Computed values

## Ti (P6/mmm), Hf substituting for Ti (11-fold site), 11.1% Hf
PBEsol results
unit-cell parameter a: 4.560 angstrom
unit-cell parameter c: 2.821 angstrom
average of the 11 shortest interatomic distances from the doping site: 2.888 angstrom
relative change in volume per atom: 3.326 %

## ordered Ge1.5Si1.5N4 (#146)
PBE results
unit-cell parameter a: 9.439 angstrom
unit-cell parameter c: 5.797 angstrom

## GaInSeTe (#160), I_Te, -1.5% biaxial strain in the (0001) plane (indexed on the ordered cell), 25% I doping
PBE+D3(BJ) results
unit-cell parameter a: 3.999 angstrom
unit-cell parameter c: 25.09 angstrom
average of the 3 shortest interatomic distances from the doping site: 2.848 angstrom
relative change in volume per atom: 0.207 %

## MgCd2ZnS4 (P3m1), Mn substituting for Zn, 1 in 4
r2SCAN results
unit-cell parameter a: 4.044 angstrom
unit-cell parameter c: 13.21 angstrom
average of the 4 shortest interatomic distances from the doping site: 2.459 angstrom
relative change in volume per atom: 0.641 %

## ordered Sn0.25Si0.75O2 (#12), In_Si (site 1 of 2), sublattice concentration 1/9
PBE results
unit-cell parameter a: 8.930 angstrom
cell length b: 5.873 angstrom
unit-cell parameter c: 4.431 angstrom
average of the 6 shortest interatomic distances from the doping site: 2.115 angstrom
relative change in volume per atom: 6.547 %

## AlILiP (#160), Hg_Li, sublattice concentration 1/7
LDA results
unit-cell parameter a: 4.220 angstrom
unit-cell parameter c: 19.62 angstrom
average of the 3 shortest interatomic distances from the doping site: 2.525 angstrom
relative change in volume per atom: 2.818 %

## BiTeI (P63mc)
r²SCAN+D3(BJ) results
unit-cell parameter a: 4.361 angstrom
unit-cell parameter c: 14.07 angstrom
crystal density: 6.641 g cm⁻³
mean NN distance: 3.119 angstrom
average interlayer spacing: 7.036 angstrom
measured: BiTeI (P3m1): density = 6.91 g/cm³

## NiPt3Si4 (#6)
PBEsol results
unit-cell parameter a: 5.443 angstrom
cell length b: 3.537 angstrom
unit-cell parameter c: 5.879 angstrom
crystal density: 11.10 g cm⁻³
mean NN distance: 2.372 angstrom
mean separation ⟨d⟩ between nickel and its 10 closest neighbors: 2.570 angstrom